Calculations on indium vanadium oxide (InVO3) (space group R3c) (ε_[0001] = -3.6%, uniaxial) with PET-OMat-S (machine-learned potential) yield an energy relative to the unstrained structure of 7.352 meV per atom and a uniaxial stress (+ tensile, − compressive) of -5.292 GPa. With MACE-MPA-0 (machine-learned potential), we obtain for SrFe2P4O14 (space group P-1) (+3% biaxial strain in the (001) plane) (remark: not the ground state) an energy relative to the unstrained structure of 10.25 meV per atom and a ⟨σ∥⟩ (tension positive) of 4.227 GPa.